{"formula": "w-AlN", "case": "S_N–Mg_Al, charge +1, spin 1/2, about Cs symmetry, nucleus: Al with 4 N at 1.87 to 1.90 Å, 1.9 Å from the atom with the most spin, mean of 2 alike", "xc": "DD-PBE0 on HSE06 geometries", "remark": "the sign means little, as η is near 1", "quadrupole coupling eQVzz/h of ²⁷Al [MHz]": 4.33}